At the DFT (PBEsol) level, a (001) film of WNiSi (about 10 Å thick (on the ordered crystal's own axes), with Ti for the outermost W) shows an E_vac − E_F of 4.15 eV.